Calculated properties

[r2SCAN] rhombohedral Mg2TiSiO6 (R3): net spin moment = 0.00 Bohr magnetons per atom
[r2SCAN] orthorhombic Zr7Be2Te2 (Imm2): net spin moment = 0.00 Bohr magnetons per atom
[r²SCAN+rVV10] Li5In2Al3S10 (C222): net spin moment = 0.00 Bohr magnetons per atom
[r²SCAN+rVV10] orthorhombic BaSF (Cmce): net spin moment = 0.00 Bohr magnetons per atom
[r²SCAN+U] trigonal NiCoF6 (P-31c): net spin moment = 0.38 Bohr magnetons per atom
[r2SCAN] tetragonal chromium dihydride (I4/mmm): net spin moment = 0.00 Bohr magnetons per atom
[r2SCAN] Li5Mn2CoP2H6 (C2/m): net spin moment = 0.00 Bohr magnetons per atom
[PBE] tetragonal CaRu2Os2B4 (P-4): net spin moment = 0.00 Bohr magnetons per atom
[HSE06] trigonal Na5TlO3 (P3m1): net spin moment = 0.00 Bohr magnetons per atom
[r²SCAN+rVV10] Pb2YCl7 (Cmc21): net spin moment = 0.00 Bohr magnetons per atom
[r2SCAN] rhombohedral ordered MnCr2Se3.5S0.5 (R3m): net spin moment = 1.57 Bohr magnetons per atom
[r2SCAN] monoclinic CoGeTe (P21/c): net spin moment = 0.00 Bohr magnetons per atom
[r2SCAN] tetragonal LiNiPd2 (P4mm) (remark: the magnetic order is undecided): net spin moment = 0.24 Bohr magnetons per atom
[r2SCAN] CrMnB2 (Amm2): net spin moment = 0.00 Bohr magnetons per atom
[r²SCAN+rVV10] cubic cesium tin iodide (Pm-3m): net spin moment = 0.00 Bohr magnetons per atom
[PBE] orthorhombic LuCoB2 (Pnma): net spin moment = 0.00 Bohr magnetons per atom